First-principles data

the EI fragmentation MoF2(OH) + e⁻ → [OH]⁺ + MoF2 + 2e⁻ (gas phase) was studied in r²SCAN-D4//ωB97X-D3(BJ) (remark: not checked against measurements), where its thermochemical reaction threshold ΔE(0 K) equals 17.39 eV. chd adsorbed on Si-terminated Mo5Si3(110) (chd: 1,3-cyclohexadiene) was studied in rev-vdW-DF2, where its ZPE change on adsorption equals 0.04 eV, its Bader net charge Q_ads equals -1.27 e, its Δφ on adsorption at 1.01 nm² per adsorbate equals -0.83 eV and its highest harmonic wavenumber of the adsorbate equals 3037 cm⁻¹. Within scalar-relativistic r²SCAN, the isolated neutral C–Hg diatomic system (lowest state found, V(r)/(Z_1Z_2e²/4πε_0r)) (remark: not checked against measurements) is found to have a screening function at an interatomic distance of 1.8 Å of -8.37e-05 and a screening function at an interatomic distance of 2 Å of -0.000265. Within RPBE//rev-vdW-DF2, atomic F coadsorbed with 7.3 preadsorbed CO per nm² on Ir(211) (supercell area of 1.09 nm²) (remark: the same calculation in rev-vdW-DF2 missed its lab check on clean surfaces; the layer rearranges into a lower form than its reference) is found to have a chemisorption or physisorption energy (negative if bound) of -3.25 eV and an adsorption energy penalty vs. the clean surface (positive = weaker binding) of 0.54 eV. Within optB88-vdW//r²SCAN+rVV10, the reaction [C2H3O2]* + Mo(CO)6 → [C2H3O2]Mo(CO)5* + CO at a full inhibitor layer of acetic acid (bound by AcOH + OH* → C2H3O2* + H2O; 3.4 per nm²), less one molecule per cell, on a-SiO2 with an OH site density of 4.1 sites/nm² (surface cell area 1.45 nm²) (remark: not checked against measurements; one patch of a glass that a learned potential made; the slab has a lower form) is found to have a ΔE‡ relative to the separated reactants of 0.66 eV, an activation barrier relative to the adsorbed state of 1.43 eV, a reaction energy with the products still adsorbed, referenced to the separated reactants of 0.05 eV and a ΔEr for non-interacting reactants going to non-interacting products of 0.31 eV. Within rev-vdW-DF2//r²SCAN+rVV10, the reaction Hf* + F* + H2(g) → HfH* + HF(g) at a top Hf atom (originally bonded to already come out onto the surface, 6.3 Å from its site, and has 6 F) on fluorinated (-111) surface of monoclinic HfO2 with 18.3 F atoms per nm² (1.31 nm² cell of a rebuilt version of the surface) (remark: not checked against measurements; the surface has many rebuilt forms, and lower ones may exist; the surface is metastable, as it has a lower form) is found to have a reaction energy ΔE for taking up the ligand of 2.33 eV. CHCHO* → C2H2* + O* on Rh(211) was studied in rev-vdW-DF2 (remark: this method missed its lab check), where its energy barrier for the surface reaction from the adsorbed initial state equals 0.65 eV. The reaction MoOCl4 → MoOCl3* + Cl* on amorphous TiO2 with 4.1 OH per nm² (1.46 nm² cell) was studied in optB88-vdW//r²SCAN+rVV10 (remark: r2SCAN+rVV10 missed its lab check on barriers; a lower path may exist; one patch of a glass that a learned potential made), where its activation barrier relative to the adsorbed state equals 0.53 eV and its ΔE‡ relative to the separated reactants equals -0.65 eV. A gain peak (mostly the symmetric C-H stretch of CH3 bonded to C) in the infrared difference spectrum (after less before, reacting groups only, field normal to the surface, 20 cm-1 line width) of the step Si-H* + Si(nPr)Cl3 → Si-Si(nPr)Cl2* + HCl on hydrogen-terminated silicon (100)-(2×1) with one hydrogen atom at each end of every dimer (1.2 nm² surface cell) was studied in r²SCAN+rVV10 (remark: the product may have lower forms), where its ν̃_harm equals 3010 cm⁻¹. Within HSE06 on r²SCAN geometries, an O atom (bonded to 1 In and 2 Ga; 3.93 Å from the defect) at interstitial H (charge +1; as a hydroxyl; nearest metals Ga at 2.5 Å, Ga at 2.5 Å, Ga at 2.7 Å, Ga at 2.8 Å and Ga at 3.1 Å) in amorphous In-Ga-O with In:Ga = 1:5 (remark: such values missed their lab check; a learned potential made the glass) is found to have a NQCC C_Q for ¹⁷O of 5.90 MHz. the reaction Ru(dmbd)* → Ru* + dmbd* on Ru(10-15) (dmbd: 2,3-dimethylbutadiene) was studied in RPBE//rev-vdW-DF2, where its energy barrier for the surface reaction from the adsorbed initial state equals 0.38 eV. Within rev-vdW-DF2//r²SCAN+rVV10, an inhibitor layer of (dimethylamino)trimethylsilane (bound by SiMe3(NMe2) → SiC5H14N* + ½ H2) on bare Mo(110) slab (surface cell area 1.54 nm²) (remark: r2SCAN+rVV10 missed its lab check on layers' densities and losses) is found to have a full-layer coverage, until sites run out or further molecules gain over 1.1 eV less than the first of 2.0 molecules per nm².